At the DFT (r2SCAN) level, Hf2O8TiZr in Cmm2 (remark: doubtful: two programs disagree under PBEsol) shows a static k value of 60.9.
According to DFT-PBEsol, ScIrSn in F-43m has a bulk modulus of 128 GPa.